Task: estimate the PBEsol result for a neutral missing As atom (next to 2 Nb and 4 Ta) in ordered Ta0.5Nb0.5As (Imm2) (-2.4% biaxial strain in the (001) plane ({001} in the parent tetragonal cell), 36-atom supercell, referenced to the pure elements).
Answer: formation energy E_f 4.02 eV

Task: estimate the PBEsol result for neutral interstitial O in Cs2LuAgBr6 (Fm-3m) (30 atoms per supercell, pure elements as reference).
Answer: formation energy E_f 0.11 eV

Q: What does PET-OMat-S (machine-learned potential) give for neutral antisite Ta on the W sublattice in TaNbWMo (Cmm2) (36 atoms per supercell, pure elements as reference)?
A: The formation energy E_f is 0.02 eV.

Q: What does PBEsol+D3(BJ) give for a neutral missing O atom (site 2 of 2) in barium zincate (Cmcm) (32 atoms per supercell, pure elements as reference) (remark: doubtful: it includes the strain energy of another functional's geometry)?
A: The formation energy E_f is 5.01 eV.

Task: estimate the r2SCAN result for a neutral Cu vacancy in Nb5Pt4Cu (P4/mmm) (40-atom cell, from the pure elements) (remark: doubtful).
Answer: formation energy E_f 2.28 eV

Task: estimate the r2SCAN result for neutral antisite Pt on the Si sublattice in ScPt5Si (P4/mmm) (28 atoms per supercell, pure elements as reference).
Answer: formation energy E_f 4.10 eV

Q: What does SevenNet-0 (machine-learned potential) give for neutral antisite Ga on the Co sublattice in Co3Ga3Ge (R-3m) (28 atoms per supercell, pure elements as reference)?
A: The formation energy E_f is 1.94 eV.

Q: What does PET-OMat-S (machine-learned potential) give for a neutral missing Ga atom (site 2 of 2) in ordered Al0.5Ga0.5N (P3m1) (32 atoms per supercell, pure elements as reference)?
A: The formation energy E_f is 6.86 eV.

Q: What does LDA give for neutral antisite Sb on the Ga sublattice (site 3 of 7) in Ga7AlAs7Sb (R3m) (48 atoms per supercell, pure elements as reference) (remark: doubtful: it includes the strain energy of another functional's geometry)?
A: The formation energy E_f is 2.19 eV.

Task: estimate the SG4 result for a neutral missing Sn atom (5-fold site) in Ba2SrPd4Sn3 (P-4m2) (30 atoms per supercell, pure elements as reference) (remark: doubtful: it includes the strain energy of another functional's geometry).
Answer: formation energy E_f 2.84 eV

Q: What does r2SCAN give for neutral interstitial Li in RbHgTlCl6 (P312) (27 atoms per supercell, pure elements as reference)?
A: The formation energy E_f is -2.31 eV.

Task: estimate the PBEsol result for a neutral missing Ag atom in silver indium telluride (P-4m2) (32 atoms per supercell, pure elements as reference).
Answer: formation energy E_f 0.48 eV